First-principles data

## zinc-blende InP, V_P-Si_In associate, charge state 0, Cs symmetry
HSE06 at r²SCAN's lattice results
⟨d(Si–P)⟩ (defect Si, 3 neighbors, 64-site cell, 1 k-point): 2.374 Å